Computed values

Task: estimate the PBEsol result for Mg3Se2Te (space group P3m1) (+1.5% (0001) biaxial strain).
Answer: relative change in the (0001) interplanar spacing -1.598 %

Task: estimate the PBE result for CaBe2CS (space group P3m1) (+2.4% (0001) biaxial strain).
Answer: relative change in the (0001) interplanar spacing -0.955 %

Q: What does PBEsol give for epsilon-tantalum(III) nitride (space group P-62m) (+3% (0001) biaxial strain)?
A: The relative change in the (0001) interplanar spacing is -1.340 %.

Task: estimate the r²SCAN result for K2BiAsSnS6 (space group P3) (+2% (0001) biaxial strain).
Answer: relative change in the (0001) interplanar spacing -0.873 %

Task: estimate the PBE result for Ba2NF (space group P-3m1) (+3% (0001) biaxial strain).
Answer: relative change in the (0001) interplanar spacing -0.907 %

Q: What does rev-vdW-DF2 give for WMoSeTe3 (space group P3m1) (-1% (0001) biaxial strain)?
A: The relative change in the (0001) interplanar spacing is 0.476 %.

Q: What does PBEsol give for Co6Pd (space group P-3m1) (+0.75% (0001) biaxial strain)?
A: The relative change in the (0001) interplanar spacing is -0.461 %.

Task: estimate the PBEsol result for LaY (space group P-6m2) (+1.2% (0001) biaxial strain).
Answer: relative change in the (0001) interplanar spacing -0.792 %

Task: estimate the PBE result for InGaAl2Se6 (space group R3) (-1.2% (0001) biaxial strain).
Answer: relative change in the (0001) interplanar spacing 0.850 %

Q: What does r²SCAN give for Cd4Zn2SSe5 (space group P3m1) (-1.5% (0001) biaxial strain)?
A: The relative change in the (0001) interplanar spacing is 1.157 %.

Task: estimate the r²SCAN result for NaAuC2N2 (space group R-3) (-1% (0001) biaxial strain).
Answer: relative change in the (0001) interplanar spacing 0.462 %

Task: estimate the rVV10 result for hexagonal GST147 (-1.2% (0001) biaxial strain).
Answer: relative change in the (0001) interplanar spacing 1.306 %